DFT results

| Crystal | Symmetry | Method | Magnetic moment per atom [μ_B/atom] |
|---|---|---|---|
| Al₃Th | P6₃/mmc | r²SCAN | 0.00 |